Computed values

Compound & Case & Method & Remark & Result \\
\hline
pristine W(110) against AlN(0001) whose top-layer Al atoms carry NH$_2$ (75%) or NH$_3$ (25%) & initial uptake of tetrakis(dimethylamido)hafnium after the inhibitor acetylacetone (enol) (100 Pa; a full layer wherever it stays), precursor at 10 Pa & transition-state theory on r2SCAN+rVV10 (no better than guessing on published processes) & this method missed its lab check on sticking probabilities; first steps on ideal surfaces, not a film's selectivity; this approach missed its lab check on selectivity; uptake on W(110) may be too high & log10 of the uptake rate on W(110) over that on AlN (150 °C) -13.1; log10 of the uptake rate on W(110) over that on AlN (250 °C) -11.1; log10 of the uptake rate on W(110) over that on AlN (350 °C) -9.7 \\
α-quartz SiO$_2$ & Al–S defect pair ($\mathrm{Al_{Si}}$–$\mathrm{S_{O}}$), charge +1, atom: S with 1 O at 1.79 Å and 1 Si at 2.18 Å, part of the defect & PBEsol ΔSCF on r2SCAN geometries & such values missed their lab check, which had only other elements; less sure, as charge may have moved towards the hole & core-level S 2p binding-energy shift (relative to S on O's site at charge 0) 2.61 eV \\